harmonic transition-state theory on rev-vdW-DF2 predicts that the reaction Ti(CH3)Cl3* + H* → Ti(CH3)Cl2* + HCl* on Al-terminated γ-TiAl(110) precovered with 8.8 H per nm² (in-plane cell area 1.37 nm²) (remark: this method missed its lab check on clean surfaces' barriers; only an estimate, as no saddle converged; may be too fast, as any rise to the separated fragments isn't counted) has a log10 of the forward rate constant in s⁻¹ at 200 °C, per site at unit coverages of -8.9, a log10 of the forward rate constant in s⁻¹ at 300 °C, per site at unit coverages of -4.7 and a log10 of the forward rate constant in s⁻¹ at 400 °C, per site at unit coverages of -1.8.

harmonic transition-state theory on optB88-vdW//rev-vdW-DF2 predicts that the reaction RuCp2* → Ru(Cp)* + (Cp)* on Ru(0001) precovered with 7.5 CO per nm² (in-plane cell area 1.59 nm²) (remark: the same calculation in rev-vdW-DF2 missed its lab check on clean surfaces' barriers; DFT didn't follow the whole path; may be too fast, as any rise to the separated fragments isn't counted) has a base-10 logarithm of the forward reaction rate constant in s⁻¹ at 200 °C of 0.9, a base-10 logarithm of the forward reaction rate constant in s⁻¹ at 300 °C of 3.0 and a base-10 logarithm of the forward reaction rate constant in s⁻¹ at 400 °C of 4.4.

harmonic transition-state theory on RPBE//rev-vdW-DF2 gives the reaction Hf(MeCp)* → Hf(cyclo[C(CH2)CHCHCHCH])* + H* on Si-terminated HfSi(210) (axes b < c < a) (remark: the barrier may be too low, as DFT didn't follow the whole path) a base-10 logarithm of the forward reaction rate constant in s⁻¹ at 200 °C of 3.2, a base-10 logarithm of the forward reaction rate constant in s⁻¹ at 300 °C of 4.7, a base-10 logarithm of the forward reaction rate constant in s⁻¹ at 400 °C of 5.8 and a log10 of the site-normalized backward rate constant in s⁻¹ at unit coverages, 300 °C of 6.6.

harmonic transition-state theory on rev-vdW-DF2 gives the splitting of adsorbed MoCl4 into adsorbed MoCl3 and one Cl adatom on the Si-terminated (112) face of tetragonal MoSi2 precovered with chlorine at an areal density of 8.1 atoms/nm² (in-plane cell area 1.24 nm²) (remark: this method missed its lab check on clean surfaces' barriers; the surface itself rearranges; the layer has a lower arrangement that the search missed; may include a further rebuilding of the surface; no saddle, and the path may rise further; may be too fast, as any rise to the separated fragments isn't counted) a base-10 logarithm of the forward reaction rate constant in s⁻¹ at 200 °C of -8.2, a base-10 logarithm of the forward reaction rate constant in s⁻¹ at 300 °C of -5.1 and a base-10 logarithm of the forward reaction rate constant in s⁻¹ at 400 °C of -3.0.

harmonic transition-state theory on RPBE//rev-vdW-DF2 predicts that the reaction Rh(cod)(Cp)* → Rh(cyclo[CCHCHCHCH])(cod)* + H* on Rh(111) precovered with 7.6 O per nm² (1.57 nm² cell, cod: 1,5-cyclooctadiene) (remark: the layer rearranges into a higher form than its reference, and a lower one may exist; the layer has a lower arrangement that the search missed; the search may have missed a lower arrangement of the layer; may be too fast, as any rise to the separated fragments isn't counted; the reactant is unbound in this method, so this means little) has a base-10 logarithm of the forward reaction rate constant in s⁻¹ at 200 °C of 5.5, a base-10 logarithm of the forward reaction rate constant in s⁻¹ at 300 °C of 6.9 and a base-10 logarithm of the forward reaction rate constant in s⁻¹ at 400 °C of 7.8.

harmonic transition-state theory on RPBE//rev-vdW-DF2 predicts that the reaction Ti(CH3CH(CH3)O)4* → Ti(CH3CH(CH3)O)3* + CH3CH(CH3)O* on Si/Ti-terminated C54-TiSi2(131) (axes a < b < c) (remark: the barrier may be too low, as DFT didn't follow the whole path) has a base-10 logarithm of the forward reaction rate constant in s⁻¹ at 200 °C of 12.5, a base-10 logarithm of the forward reaction rate constant in s⁻¹ at 300 °C of 12.5, a base-10 logarithm of the forward reaction rate constant in s⁻¹ at 400 °C of 12.6, a log10 of the site-normalized backward rate constant in s⁻¹ at unit coverages, 300 °C of -4.5 and a log10 of the reactive sticking probability at 300 °C of -0.5.

harmonic transition-state theory on optB88-vdW//rev-vdW-DF2 gives the reaction Al(CH3)2Cl* → Al(CH3)2* + Cl* on Al-terminated RuAl(100) precovered with 5.6 Cl per nm² (1.07 nm² cell) (remark: the same calculation in rev-vdW-DF2 missed its lab check on clean surfaces' barriers; the search may have missed a lower arrangement of the layer; only an estimate, as no saddle converged; may be too fast, as any rise to the separated fragments isn't counted) a base-10 logarithm of the forward reaction rate constant in s⁻¹ at 200 °C of 1.9, a base-10 logarithm of the forward reaction rate constant in s⁻¹ at 300 °C of 3.9 and a base-10 logarithm of the forward reaction rate constant in s⁻¹ at 400 °C of 5.2.

harmonic transition-state theory on optB88-vdW//rev-vdW-DF2 gives loss of H from SiH2Cl2* giving SiHCl2* + H* on Si-terminated MnP-type RhSi(011), axes b < a < c, pre-dosed with 12.6 Si per nm² (in-plane cell area 1.58 nm²) (remark: the same calculation in rev-vdW-DF2 missed its lab check on clean surfaces' barriers; the search may have missed a lower arrangement of the layer) a base-10 logarithm of the forward reaction rate constant in s⁻¹ at 200 °C of 6.7, a base-10 logarithm of the forward reaction rate constant in s⁻¹ at 300 °C of 7.5, a base-10 logarithm of the forward reaction rate constant in s⁻¹ at 400 °C of 8.1, a log10 of the site-normalized backward rate constant in s⁻¹ at unit coverages, 300 °C of 1.6 and a log10 of the reactive sticking probability at 300 °C of -4.0.